Computed values

DFT (r2SCAN) run on LiNb2N4 (Pmm2) finished: magnetic moment per atom = 0.14 μ_B/atom